[binary-encounter-Bethe (BEB) theory on Hartree-Fock orbitals with an ωB97M-V threshold] gaseous GeMe3(CF3), name: trimethyl(trifluoromethyl)germane (remark: not checked against measurements): total electron-impact ionization cross section at 12 eV = 0.297 Å², total electron-impact ionization cross section at 15 eV = 1.19 Å², total electron-impact ionization cross section at 20 eV = 4.04 Å², total electron-impact ionization cross section at 30 eV = 9.15 Å², total electron-impact ionization cross section at 50 eV = 14.0 Å², total electron-impact ionization cross section at 70 eV = 15.4 Å²
[rev-vdW-DF2//r2SCAN+rVV10] HF adsorbed on monolayer WSe2 (freestanding), coverage 0.66 × 10¹⁴ cm⁻², molecular state (remark: not checked against measurements): adsorption energy (negative if bound) = -0.14 eV
[optB88-vdW//rev-vdW-DF2] reaction Ru(EtCp)(dmpd)* → Ru(CH3C(CH2)CC(CH2)CH3)(EtCp)* + H* on Ru(10-11), dmpd: 2,4-dimethylpentadienyl (remark: the same calculation in rev-vdW-DF2 missed its lab check): activation barrier from the adsorbed reactant = 0.96 eV, energy of the transition state relative to the gas-phase reactant = -0.79 eV
[DD-PBE0 on HSE06 geometries] β-Si3N4 (space group P63/m), Si on N's site next to interstitial H, charge +1, spin 1/2, on the N site with 3 Si at a mean 1.74 Å, about Cs symmetry, nucleus: Si with 1 H at 1.47 Å and 3 Si at 2.19 to 2.36 Å, part of the defect and with the most spin (remark: this charge is never the stable one; the isotropic part lacks core polarization): isotropic ²⁹Si hyperfine coupling a = -274 MHz, axial ²⁹Si hyperfine coupling b (A∥ = a + 2b) = -58.1 MHz